DFT results

[harmonic transition-state theory on rev-vdW-DF2] decomposition of surface-bound Si2H6 to surface-bound SiH3SiH2 and H on Mo(110) with 3.6 coadsorbed Br atoms per nm², 1.12 nm² cell (remark: this method missed its lab check on clean surfaces' barriers; an adsorbate has partly split; it may split as it lands; may be too fast, as any rise to the separated fragments isn't counted; a reactant or product has no intact minimum; further bonds break past the saddle): log10(k_f/s⁻¹) at 200 °C = 13.0, log10(k_f/s⁻¹) at 300 °C = 13.1, log10(k_f/s⁻¹) at 400 °C = 13.1
[r²SCAN] Ni2Al3 (P-3m1), Ar trapped at a vacancy of Ni, Ar next to 6 Al and 1 Ni, host Al displaced off the lattice sites (remark: rough, from a coarse k-mesh): Ω_rel = 15.0 Å^3
[r²SCAN+rVV10] tetragonal (P42/nmc) ZrO2 with Si on 6.25% of the cation sites and Sn on 6.25% of the cation sites, stress-free, one quasi-random Zr28Si2Sn2O64 cell (remark: this method missed its lab check; the monoclinic phase is strongly distorted; a more distorted form of the stress-free monoclinic phase is lower): total energy difference with respect to the monoclinic polymorph = -39.9 meV per formula unit
[r²SCAN] InAl3P4 (P-43m), Ge_P, an ordered alloy (remark: this charge state isn't settled): Q_Bader(Ge), q = +1 = -1.48 e
[HSE06-D3(BJ)//r²SCAN+rVV10 with a ωB97M-V cluster correction] H-terminated Si(100)-(2×1) with one H per dimer atom, reaction Si-H* + VCl4 → Si-VCl3* + HCl (ligand exchange on a hydrogen-ended surface), 1.18 nm² cell (remark: not checked against measurements): energy barrier measured from the adsorbed state = 1.38 eV, ΔE_TS with reactants at infinite separation as reference = 0.93 eV, reverse reaction barrier relative to the adsorbed product state = 0.80 eV, overall energy barrier including desorption (largest rise from any state to a later one) = 1.38 eV
[r²SCAN+rVV10] Q³ α-cristobalite SiO2(101) surface (4.9 SiOH nm⁻²), band of the Si-O stretch of OH bonded to Si (mixed with the motion of the slab's own bonds; 2 modes per cell) at the reacting site before the step O-HfI3* + H2S → O-HfI2(SH)* + HI (earlier: HfI4 binds at O-H and loses I as HI), 1.6 nm² cell: average bond length for the stretching mode = 1.616 Å, longitudinal Cartesian force constant between the bonded atoms = 28.4 eV/Å², proportion of the band due to the named motion = 77 %
[ωB97X-D3(BJ)] the gas-phase oxidative addition NbHCp2 + SiH2Cl2 → NbH(SiH2Cl)Cp2Cl (remark: an atom bridges the metal and another atom in the product): d(Si–Cl) of the broken bond in the product = 2.55 Å, Mayer bond order of the broken Si-Cl bond in the product = 0.31, distance between the newly bonded Nb and Si atoms in the product = 2.57 Å, MBO of the newly formed Nb–Si bond in the product = 0.79, distance between the newly bonded Nb and Cl atoms in the product = 2.53 Å, MBO of the newly formed Nb–Cl bond in the product = 0.76
[r²SCAN ΔSCF on r²SCAN+rVV10 geometries] bare Ge(100), with buckled dimers (p(2×2)), C atom (bonded to H, 2 C and Co; one of 5 alike) of intact adsorbed CoCp(CO)2, coverage 0.78 per nm² (remark: not checked against measurements): initial-state part of the C 1s shift (relative to C bonded to H, 2 C and Co in gaseous CoCp(CO)2) = 1.47 eV
[r²SCAN on HSE06 geometries] 4H-SiC (P63mc), B on C's site next to P on C's site, 4H polytype, charge +1, spin 1/2, on the quasi-cubic site of C and the quasi-cubic site of C, about C1 symmetry, nucleus: C with 4 Si at 1.88 to 1.90 Å, 3.07 Å from the atom with the most spin (remark: in a test radical the isotropic part was over 25% off the all-electron value): ¹³C isotropic hyperfine parameter a_iso = 22.2 MHz, ¹³C anisotropic hyperfine parameter b (A∥ = a + 2b) = 8.01 MHz
[ωB97M-V/SMD//B3LYP-D4] the first transition state in the aqueous cleavage of the Si-N bond of Si(NHSiH3)(OH)2-NHSiH3 (a cluster model of silicon nitride) by F⁻ with NH4⁺, 3 further explicit waters, etchant at 1 mol/L, its parts already together, associative path; at this point: Si-F forms: WBI(Si–N_leaving) = 0.76, IAO atomic charge at the Si centre = 1.82 e, intrinsic atomic orbital (IAO) charge of the departing nitrogen = -1.19 e, WBI(Si–F, forming) = 0.17
[LAK on r²SCAN geometries] amorphous GaZnO_x (Ga/Zn = 2/1), O atom (bonded to 3 Ga; 3.32 Å from the defect) at an O vacancy (charge +2; the missing O was bonded to 2 Ga and 2 Zn; nearest metals Ga at 2.2 Å, Zn at 2.4 Å, Ga at 2.4 Å, Zn at 2.7 Å and Zn at 2.8 Å) (remark: such values missed their lab check; a learned potential made the glass): ¹⁷O NMR quadrupolar coupling parameter C_Q = 4.99 MHz
[optB88-vdW//rev-vdW-DF2] NH2 on Ru(0001) with 1.3 cod nm⁻² preadsorbed, 1.59 nm² cell, cod: 1,5-cyclooctadiene (remark: the same calculation in rev-vdW-DF2 missed its lab check on clean surfaces): E_f (vs. NH3(g), H2(g)) = -0.60 eV
[r²SCAN on r²SCAN+rVV10 geometries] a-HfO2 (6.7 F/nm²), reacted F2 (split into 2 × F (on Hf)), coverage 0.84 per nm² (remark: one small patch, and a learned potential made the glass; the surface is metastable, as it has a lower form; other products may be lower): ΔE_vac (adsorbate-covered minus adsorbate-free surface) = 0.76 eV
[LAK on r²SCAN geometries] amorphous InZnO_x (In/Zn = 1/3), O atom (bonded to 1 In and 3 Zn; to 1 In and 2 Zn without the defect; 2.77 Å from the defect) at an O vacancy holding one H (charge -1; as H on metal; the missing O was bonded to 1 In and 3 Zn; nearest metals Zn at 1.9 Å, Zn at 2.1 Å, Zn at 2.1 Å, In at 2.2 Å and Zn at 3.1 Å) (remark: such values missed their lab check; a learned potential made the glass; it may ionize in a larger cell; metals trap two of the electrons, and in HSE06 such forms are almost never as stable as charge +1): ¹⁷O NMR quadrupolar coupling parameter C_Q = 2.41 MHz
[HSE06] GaN, F_N–Sc_Ga center, in its lowest form at each charge (remark: not checked against measurements): minimum eigenvalue of the elastic dipole tensor P(q = +2), electron chemical potential at the VBM (positive for a defect that expands the host) = 8.2 eV, intermediate principal value of the force dipole tensor (elastic dipole, positive for dilation of the crystal) in the +2 charge state, E_F at the valence band top = 16.6 eV, P_1 in the +2 charge state for E_F = E_v (elastic dipole principal values ordered P_1 ≥ P_2 ≥ P_3, positive for dilatation of the crystal) = 17.1 eV
[DD-r²SCAN] ZnO, Cr_Zn, net spin 2 μB at charge +2 and 3 μB at charge +1 (remark: from an extrapolated curve; such barriers missed their lab check, and real ones can be far lower): classical barrier for electron capture at charge state +2 (configuration-coordinate diagram) = 0.02 eV
[r²SCAN] amorphous In-Ga-Zn oxide (In:Ga:Zn = 1:3:6), O atom (bonded to 2 Ga and 1 Zn; 2.91 Å from the defect) at an O vacancy holding one H (charge -1; as H on metal; the missing O was bonded to 1 Ga and 3 Zn; nearest metals Zn at 1.5 Å, Ga at 1.7 Å, Zn at 2.0 Å, Zn at 2.3 Å and Ga at 3.5 Å) (remark: not checked against measurements; a learned potential made the glass; metals trap two of the electrons, and in HSE06 such forms are almost never as stable as charge +1; without the cell's charged background, about 0.2 eV higher per unit of positive charge; with the core hole its sign may differ): O 1s binding energy shift in the initial-state approximation, relative to the O mean in the pristine film = -0.07 eV, initial-state O 1s core-level binding energy shift relative to the same atom in the defect-free structure = -0.18 eV
[HSE06 on r²SCAN geometries] amorphous InGaO_x (In/Ga = 1/2), Ga atom (bonded to 5 O; 3.73 Å from the defect) at interstitial H (charge -1; as a hydroxyl; nearest metals Ga at 2.4 Å, In at 2.6 Å, Ga at 2.7 Å, Ga at 2.8 Å and Ga at 3.1 Å) (remark: such values missed their lab check; a learned potential made the glass; metals trap two of the electrons, and in HSE06 such forms are almost never as stable as charge +1; includes a lasting rearrangement of the glass): ⁷¹Ga quadrupole coupling constant (C_Q) = -7.9 MHz
[HSE06] near-interface O interstitial in SiO2/Si(110), 3.2 Å into the amorphous SiO2 from interface 1, bonded to 2 Si at charge 0, bonded to 1 H + 1 Si at charge -2 (remark: one site in one model; one charge is only metastable; its rebonding leaves an atom further out short of a bond; the defect moves or rebonds away from this site; not converged with the cell's size; this method missed its lab check; includes rebonding): configuration coordinate displacement ΔQ for the -1/-2 transition = 3.7 amu^½ Å
[collision-limit rate theory on PBE0-D3(BJ)//ωB97X-D3(BJ)] gas-phase ligand exchange MgCp2 + AlCl3 → MgCpCl + AlCpCl2 (remark: not checked against measurements; no saddle was found, and the real rate may be far lower; the pair may be trapped as a complex): base-10 logarithm of an upper limit to the limiting high-pressure rate constant k_∞ in cm³ molecule⁻¹ s⁻¹ at 100 °C = -9.6, base-10 logarithm of an upper limit to the limiting high-pressure rate constant k_∞ in cm³ molecule⁻¹ s⁻¹ at 200 °C = -9.6, base-10 logarithm of an upper limit to the limiting high-pressure rate constant k_∞ in cm³ molecule⁻¹ s⁻¹ at 300 °C = -9.5, base-10 logarithm of an upper limit to the limiting high-pressure rate constant k_∞ in cm³ molecule⁻¹ s⁻¹ at 400 °C = -9.5
[ωB97M-V/SMD//B3LYP-D4] In(NH2)2(NH3)-NHIn(NH2)2(NH3) in water, before any attack on the bond shown by the dash: WBI(In–N_leaving) = 0.39, IAO atomic charge at the In centre = 1.43 e, intrinsic atomic orbital (IAO) charge of the departing nitrogen = -1.03 e, HOMO energy level (E_HOMO) = -8.702 eV, lowest virtual orbital energy ε_L (possibly a diffuse state) = 0.218 eV
[r²SCAN ΔSCF] amorphous GaZnO_x (Ga/Zn = 1/1), O atom (neighbours Ga at 1.83 Å (which has 4 O), Zn at 1.91 Å (4 O), Zn at 1.94 Å (3 O); 3.03 Å from the defect) at an O vacancy (charge 0; the missing O was bonded to 1 Ga and 2 Zn; nearest metals Ga at 1.5 Å, Zn at 1.6 Å, Zn at 1.8 Å, Zn at 2.9 Å and Zn at 3.8 Å) (remark: not checked against measurements; a learned potential made the glass): O 1s BE shift vs. mean O BE of the defect-free film = -0.85 eV
[ωB97M-V//ωB97X-D3(BJ)] pre-reactive complex for gas-phase ligand exchange between GaF3 and SiCl(CH3)3 to form GaClF2 and SiF(CH3)3, singlet (remark: not checked against measurements): H_rel (298 K, separated reactants as zero) = -81.1 kJ/mol
[harmonic transition-state theory on r²SCAN+rVV10//rev-vdW-DF2] cyclo[CH(O)CHCH2CH2CHCH]* → cyclo[CH(O)CHCHCH2CHCH]* + H* on Ir(100) (remark: the same calculation in rev-vdW-DF2 missed its lab check on barriers): log10(k_f/s⁻¹) at 200 °C = 10.0, log10(k_f/s⁻¹) at 300 °C = 10.4, log10(k_f/s⁻¹) at 400 °C = 10.8, log10 of the site-normalized backward rate constant in s⁻¹ at unit coverages, 300 °C = 3.5